First-principles data

| Compound | Symmetry | System | Functional | Remark | Result |
|---|---|---|---|---|---|
| IrAl₃(010) surface | Pnma | t_film = 11.5 Å | PBEsol | - | nearest-neighbor distance averaged over all atoms 2.495 angstrom; slab thickness d between the centres of the outermost atoms 9.819 angstrom; minimum distance between any two atoms 2.477 angstrom |
| MgZrPd2 | Cmcm | - | BEEF-vdW | - | N(E) within ~0.4 eV of E_F 0.678 states/eV per atom |
| wurtzite gallium monoarsenide | - | Pd_Ga, substitution level 1/18 | HSE06 | doubtful | total magnetic moment per cell 0.250 Bohr magnetons; max. atomic spin moment m_s 0.062 Bohr magnetons |
| MgZn6S3Te4 | Cm | I substituting for Te (site 3 of 4), 1 in 12 | HSE06 | doubtful: it includes the strain energy of another functional's geometry | energy of substitution 1.6 eV |
| lanthanum(III) sulfide(010) surface | C2/m | t_film = 18.9 Å | HSE06 | - | surface energy 0.4 J/m^2 |
| Hf₆AlAs₂(10-10) surface | P-62m | t_film = 18.8 Å | HSE06 | - | work function Φ 3.6 eV |
| HfZr2Se2Te4 | Cm | sheet, 2 layers | rVV10 | - | N(E) within ~0.2 eV of E_F 0.235 states/eV per atom |
| PtN2 | Pa-3 | - | WC | - | calculated largest gap near E_F 1.477 eV; calculated energy separation between the highest filled and lowest empty states 1.477 eV |
| Pd₄Te(110) surface | P-42₁c | t_film = 11.4 Å | HSE06 | - | work function Φ 4.8 eV |
| Ca₃Mg₃In₂ | P-62m | - | TM | doubtful: it includes the strain energy of another functional's geometry | formation energy from the elements -0.2 eV/atom |
| Pt₅In | P-62m | Zn_Pt (next to 2 In and 10 Pt), substitution level 1/30 | r2SCAN | - | energy of substitution -1.0 eV |
| PtPdCu2 | Fm-3m | (110) surface, 6.3 Å film | HSE06 | - | calculated energy band gap 0.0 eV |
| TiMo₂RuN₄(11-20) surface | P-3m1 | t_film = 7.1 Å | r2SCAN+D3(BJ)-ATM | - | work function Φ 4.1 eV |
| ThSi2-type yttrium disilicide | - | yttrium-site vanadium, substitution level 1/10 | r2SCAN | doubtful: it includes the strain energy of another functional's geometry | energy of substitution 3.2 eV |
| NbCo2Te3 | P21/m | sheet, 1 layer | r2SCAN+rVV10 | - | N(E) within ~0.2 eV of E_F 0.375 states/eV per atom; max. atomic spin moment m_s 1.656 Bohr magnetons |
| AgTeSe₄(110) surface | P2/c | t_film = 7.9 Å | HSE06 | doubtful: it includes the strain energy of another functional's geometry | surface energy 0.0 J/m^2 |
| Ta₄MoCr | P4/mmm | - | PBEsol | - | volume per atom 16 Å3/atom |
| Ta₇Ir | Pm-3 | - | r2SCAN | - | cell length a 5.206 angstrom |
| V3Te2 | I4/mmm | Se substituting for Te, 1 in 10 | OFR2 | doubtful: it includes the strain energy of another functional's geometry | energy of substitution -0.8 eV |
| Al3PAs2 | I-4m2 | - | r2SCAN+D3(BJ) | - | median of the optical transition energies 5.039 eV |
| RhCu₂In | P4/mmm | - | PBEsol | - | N(E) within ~0.4 eV of E_F 0.293 states/eV per atom |
| Ti₅ZnSb₂(101) surface | I4/mcm | t_film = 6.9 Å | PBEsol | - | N(E) within ~0.2 eV of E_F 1.260 states/eV per atom |
| Sn₂InSbTe₅ | Cmc2₁ | nanosheet, 1 monolayer | rVV10 | - | calculated energy band gap 0.5 eV |
| SrAl₂As₂ | R-3m | neutral v_Sr, simulation box of 35 atoms | r2SCAN | - | avg. 1NN radial relaxation around the defect (+ outward, − inward) 0.028 angstrom; maximum displacement of a host atom from its unrelaxed position 0.080 angstrom |